| Formula | Space group | Case | Theory | Remark | Result |
|---|---|---|---|---|---|
| CF4 adsorbed on the clean, buckled-dimer Ge(100)-p(2×2) surface | - | not dissociated, surface concentration 0.78E14 cm-2 | HSE06-D3//r²SCAN+rVV10 | the same calculation in r2SCAN+rVV10 missed its lab check | adsorption energy (negative if bound) -0.17 eV |
| the gas-phase reaction Y(OEt)3 → YH(OEt)2 + MeCHO | - | - | ωB97M-V//PBE0-D3(BJ) | not checked against measurements; the saddle lies below the separated products | single-step barrier height in enthalpy at 298 K 140.2 kJ mol⁻¹; activation Gibbs energy ΔG‡ at 298 K and 1 bar for a single step 145 kJ mol⁻¹; activation Gibbs energy ΔG‡ at 500 K and 1 bar for a single step 148 kJ mol⁻¹; activation Gibbs energy ΔG‡ at 700 K and 1 bar for a single step 151 kJ mol⁻¹ |
| gas-phase dissociation IrMeF3⁺ → IrMeF2⁺ + F | - | - | ωB97M-V//ωB97X-D3(BJ) | not checked against measurements | D(0 K) 2.95 eV |
| alpha-Al2O3 | - | O-site P (P_O), net charge +5, off-centre P in the optimised geometry, akin to an interstitial with an adjacent vacancy | DFT-r2SCAN | - | P self-force constant along the softest principal axis 6.6 eV/Å²; middle eigenvalue of the on-site force-constant matrix of P 38.7 eV/Å²; on-site spring constant k_max of phosphorus in the direction of greatest stiffness 51.7 eV/Å² |
| step BBr* + H* → HBr* + B* on the (110) facet of Mo | - | - | r²SCAN+rVV10//rev-vdW-DF2 | not checked against measurements | reaction energy at infinite separation of the adsorbed species 1.76 eV |
| wurtzite AlN | P63mc | vacancy of N next to interstitial H, charge +1, spin 1/2, about C1 symmetry, nucleus: Al with 3 N at 1.85 to 1.89 Å, 3.17 Å from the atom with the most spin | DFT-HSE06 | this charge is never the stable one; the isotropic part lacks core polarization | smallest-magnitude principal value of the ²⁷Al hyperfine tensor 195 MHz; intermediate-magnitude principal component of A(²⁷Al) 196 MHz; principal ²⁷Al hyperfine coupling of largest magnitude 258 MHz |
| one Br-for-Si substitution 2.7 Å deep in IrSi(011) with Si termination | - | axis convention b < a < c | BEEF-vdW on rescaled rev-vdW-DF2 geometries | the same calculation in rev-vdW-DF2 missed its lab check on pure metals; a whole plane shifted sideways, so it may depend on the slab's size | reaction energy for substituting Br for Si, consuming HBr(g) and yielding ½ H2(g) and Si(s) 4.71 eV |
| P63mc phase of ZnO incorporating 1.2×10²¹ I atoms per cm³ in place of 2.78% of its O atoms | - | neutral dopants on a regular lattice, r2SCAN cell of the dopant-free crystal, SOC off | DFT-r2SCAN | not checked against measurements | doping-induced valence band edge shift (aligned at the host cores) 0.024 eV; valence-band-edge spectral weight after doping 89 %; I character at the top of the valence band 2.4 %; change in CBM energy due to doping, with the host atom cores as reference 0.031 eV; remaining spectral weight at the bottom of the conduction band 95 %; I contribution to the conduction band minimum 1.2 % |
| antipolar Pbca phase of HfO2 with Ca and Mo substituted on 6.25% and 6.25% of the cation sites, respectively | - | no applied stress, one SQS realization with cell contents Hf28Ca2Mo2O64 | DFT (LDA) | not checked against measurements | computed band gap (counting any defect levels) 1.82 eV |
| a-HfO2 with 6.7 F/nm² | - | reaction BuSH → SBu* + H* (by S-H scission; BuSH = butanethiol), slab cell with a surface area of 1.19 nm² | rev-vdW-DF2//r²SCAN+rVV10 | r2SCAN+rVV10 missed its lab check on barriers; includes a rearrangement of the surface; one patch of a glass that a learned potential made; the slab has a lower form | activation barrier from the adsorbed state 0.81 eV |
| Si-terminated C49-TiSi2(021) slab (cell edges a < c < b) with adsorbed SiHF2 | - | - | rev-vdW-DF2 | - | net QTAIM charge on the adsorbate -0.44 e; Δφ on adsorption at 1.36 nm² per adsorbate 0.15 eV; highest unscaled harmonic adsorbate frequency ω_max 1760 cm^-1 |
| gaseous HfI3 | - | name: hafnium triiodide | ωB97M-V//ωB97X-D3(BJ) | a ground state's spin is unsure; spin-contaminated | anion energy change on optimisation from the neutral molecule's geometry -0.17 eV |